Compound  Case  Method  Remark  Energy of reaction of ½F2 with the oxygen vacancy of charge 0 to give a filled site of charge +1 (Fermi level at the bottom of the conduction band, negative if energetically favourable) [eV]  Energy of reaction of ½F2 with the oxygen vacancy of charge +2 to give a filled site of charge +1 (Fermi level at the bottom of the conduction band, negative if energetically favourable) [eV]
fluorine incorporated in place of oxygen in a low-density amorphous InGaZnO4 network (mass density 5.53 g/cm³)  site: O, original coordination: 4 In (2.13, 2.16, 2.22, 2.34 Å)  HSE06  a learned potential made the glass; not checked against measurements; one site in one model  -4.03  -5.28